Computed values

Σ = 3 (112) boundary in molybdenum with one S_Mo per 2× cell at the site of large free volume
functional: PET-MAD (a learned potential)
segregation energy normalised per defect: -0.86 eV
GB expansion e_GB: 0.541 Å

Ga for Ge in plane 3 (site 4, with 2 Ge and 2 Si as neighbours) at a contact of amorphous Ti0.50(Si,Ge)0.50 on Si0.5Ge0.5, sample 1
functional: DFT-r2SCAN
V_doped − V_undoped: -0.499 Å^3
energy retained once the dopant has been removed: 0.00082 eV
magnitude of the residual volume change after removing the dopant: 0.12 Å^3

oxygen adlayer on an Ir(111) slab strained by +2%
functional: r2SCAN (VASP, four layers)
adsorption energy of oxygen at a coverage of 1/4 ML: -1.88 eV

Si-site In at the junction of amorphous Ti0.62(Si,Ge)0.38 with Si0.5Ge0.5 (sample no. 1, layer 3, site no. 1, local environment: 2 Ge, 2 Si)
functional: r2SCAN (VASP, relaxed)
segregation energy E_seg from the bulk: -0.23 eV
n-SBH change: 0.331 eV
V_doped − V_undoped: 8.12 Å^3

Si migration along the Si¹⁺–O–Si⁴⁺ path at the Si(110)/SiO2 interface (model A, across 28, ∠Si–O–Si = 150°)
functional: r2SCAN (VASP, relaxed, force limit: 0.015)
diffusion barrier: 2.39 eV

Ge-site As impurity in the amorphous overlayer of Ti0.50(Si,Ge)0.50/Si0.5Ge0.5 contact sample #4 (site #6, neighbors Ti ×7, Ge ×1, Si ×1)
functional: r2SCAN (VASP, unrelaxed, k points: 2)
segregation energy E_seg from the bulk: -1.15 eV
n-SBH change: 0.000 eV

S substituting for Si in plane 4 (site 6, 4 Si neighbors) at the a-Ti0.50Si0.50/Si interface, wide sample 8
functional: r2SCAN (VASP, relaxed, force limit: 0.01)
segregation energy E_seg from the bulk: -1.38 eV
n-SBH change: -0.429 eV
V_doped − V_undoped: 4.07 Å^3

oxygen adlayer on a Ti(0001) slab strained by -3%
functional: r2SCAN (our DFT code, free layers: 4, k points: 12, layers: 7)
adsorption energy of oxygen at a coverage of 1/4 ML: -6.33 eV
Δφ(θ = 1/4 ML): -0.31 eV

B hopping along Si²⁺-O-Si³⁺ at a Si(001)/SiO2 interface, model B (across 19: Si-O-Si 148°) at +3.8% strain
functional: PET-MAD (a learned potential)
reaction energy ΔE for the diffusion step: 0.870 eV

F2(HO)Si-OH
functional: CCSD(T) (PySCF, jul-cc-pV(D+d)Z)
reaction energy with atomic fluorine: -1.069 eV

osmium (0001) surface with adsorbed O atoms
functional: r2SCAN (VASP, four layers)
incremental adsorption energy of O from 1/2 to 1 ML coverage: -1.55 eV

C hopping along O-Si⁴⁺-O in amorphous SiO2, model A (around 79: Si-O-Si 137° and 138°)
functional: PET-MAD (a learned potential, repeats: 2x2x1)
diffusion barrier: 2.21 eV